DFT results

| Formula | Space group | System | measured | Functional | Remark | Result |
|---|---|---|---|---|---|---|
| ZnTe (zinc telluride) | - | under biaxial strain of +0.8% in the (001) plane | unstrained ZnTe (cubic, F-43m): band gap 2.25 eV (300 K) | HSE06 | - | calculated smallest direct gap 1.890 eV |
| ordered Sc$_{0.8}$Ga$_{0.2}$N | No. 166 | - | - | LDA | doubtful: the gap is so narrow that the bands may be inverted | hole mass (harmonic mean over directions) 0.682 m_e |